K2CaSnO4 in P2/m, Cl substituting for O (next to 1 Ca and 2 Sn), 1 in 16 by r2SCAN meta-GGA (remark: doubtful: the result may have an error that comes from the set-up or the analysis) -> average distance from the dopant site to its 3 nearest neighbors 2.725 Å
alpha-germanium selenide, Nb_Ge center, dopant: Nb, 25% by r²SCAN+rVV10 -> average distance from the dopant site to its 3 nearest neighbors 2.552 Å, change in average atomic volume -4.394 %
manganese diboride (MnB2) in P6/mmm, Br_B center, 1-in-16 replacement by DFT (PBEsol) -> average distance from the dopant site to its 3 nearest neighbors 2.407 Å, change in average atomic volume 12.54 %
β-arsenic telluride in R-3m, Ni_Te center (3-fold site), 1-in-21 replacement by r²SCAN+rVV10 -> average distance from the dopant site to its 3 nearest neighbors 2.460 Å, change in average atomic volume -2.177 %
β-selenium dioxide, Fe_Se center (site 2 of 2), 1-in-8 replacement by r²SCAN+rVV10 -> average distance from the dopant site to its 3 nearest neighbors 1.814 Å, change in average atomic volume -0.809 %